According to MS2, orthorhombic ordered AlAs$_{0.875}$P$_{0.125}$ (space group Pmm2) (remark: doubtful: it includes the strain energy of another functional's geometry) has a formation energy of -0.61 eV/atom.
At the GGA-PBEsol level, Fe2CoNi5 (space group Pmmm) (-0.8% biaxial strain in the (100) plane) shows a total magnetic moment per atom of 1.29 μ_B/atom.
At the GGA-PBE level, tetragonal ordered Cd$_{0.5}$Hg$_{0.5}$Te (space group P4/mmm) shows a near-Fermi-level density of states (DOS, window half-width ≈ 0.2 eV) of 0.454 states/eV per atom.
At the GGA-PBE level, rhombohedral CrKSe$_2$ (space group R$\bar{3}$m) shows a unit-cell edge length a of 3.860 angstrom, a c of 22.24 angstrom, a crystallographic density D$_x$ of 4.323 g/cm³, a mean NN distance of 2.759 angstrom, a minimum distance from Se to its nearest neighbors of 2.589 angstrom and a longest Se bond length in the first coordination shell of 2.589 angstrom. Experimentally, CrKSe2 (R-3m) has a = 3.798 Å.
At the rev-vdW-DF2 level, Cs2CdSnBr2Cl4 (space group I4/mmm) shows a lowest ω$_{opt}$(Γ) (< 0 if imaginary) of -37.55 cm⁻¹.
According to GFN1-xTB (tight binding), rhombohedral ordered In$_{0.6}$Al$_{0.4}$P (space group R3m) has a lowest ω$_{opt}$(Γ) (< 0 if imaginary) of 34.69 cm⁻¹.
At the GGA-PBE level, orthorhombic Zr$_3$Ge$_3$N$_8$ (space group Imm2) (uniaxial strain ∥ [001]: +2%) shows a unit-cell edge length a of 5.987 angstrom, a b of 6.275 angstrom, a c of 9.407 angstrom, a crystallographic density D$_x$ of 5.673 g/cm³, a mean NN distance of 1.986 angstrom and a minimum distance from Zr to its nearest neighbors of 2.055 angstrom.
At the r2SCAN+D4 level, B1 AgCl (uniaxial strain ∥ [001]: +1.5%) shows a strain-induced change in total energy of 0.652 meV atom⁻¹ and a uniaxial stress (tension positive) of 0.658 GPa.
At the GGA-PBEsol level, hexagonal CuCo$_5$ (space group P$\bar{6}$2m) (uniaxial strain ∥ [1$\bar{1}$00]: +2.4%) shows a near-Fermi-level density of states (DOS, window half-width ≈ 0.2 eV) of 0.747 states/eV per atom, a spin polarization ratio near the Fermi energy of -59.20 %, a largest local spin magnetic moment μ$_{spin}$ of 1.697 μB and a strain-induced change in total energy of 4.675 meV atom⁻¹.
At the GGA-PBE level, orthorhombic WSnO$_5$ (space group Pmn2$_1$) shows a crystallographic density D$_x$ of 6.258 g/cm³, a mean NN distance of 1.900 angstrom, a unit-cell edge length a of 3.817 angstrom, a b of 3.893 angstrom, a c of 13.66 angstrom and an average nearest-neighbor distance at the 5-coordinate Sn site of 2.044 angstrom.
According to GFN1-xTB (tight binding), monoclinic ordered Ge$_{0.125}$Si$_{0.875}$ (space group C2/m) ((010)-plane biaxial strain: +1.5%) has a calculated E$_g$ of 0.27 eV.
According to GGA-PBEsol, tetragonal AlGa$_2$C$_2$ (space group I4/mmm) has a near-Fermi-level density of states (DOS, window half-width ≈ 0.2 eV) of 0.334 states/eV per atom.